Simulation summary

Task: estimate the r2SCAN meta-GGA result for Ag2 Ba2 Te3 [R-3m].
Answer: energy of formation -1.25 eV/atom

Q: What does r2SCAN+rVV10 give for As1 Au1 Ge1 [R3m] (spin-paired calculation)?
A: The energy of formation is 0.01 eV/atom.

Q: What does r2SCAN+rVV10 give for F2 N1 Nb1 [P2_1/c]?
A: The energy of formation is -2.49 eV/atom.

Q: What does r2SCAN meta-GGA give for InWN3 [C2/m]?
A: The energy of formation is -0.25 eV/atom.

Task: estimate the r2SCAN meta-GGA result for Ca5 Ge7 O28 Te1 Zr3 [Pm] (spin-paired calculation).
Answer: energy of formation -2.57 eV/atom

Task: estimate the r2SCAN+rVV10 result for O6 Sn2 Zr1 [P4_2/mnm].
Answer: energy of formation -2.52 eV/atom

Task: estimate the r2SCAN+U result for Au1 Co3 O6 [P2_1/c].
Answer: energy of formation -0.81 eV/atom

Q: What does r2SCAN meta-GGA give for KGd2Cl4 [C2/m]?
A: The energy of formation is -2.17 eV/atom.